{"compound": "Σ5(310) GB in Cu", "method": "LDA (Quantum ESPRESSO, on a learned potential's structure)", "grain boundary energy [J m-2]": 1.06}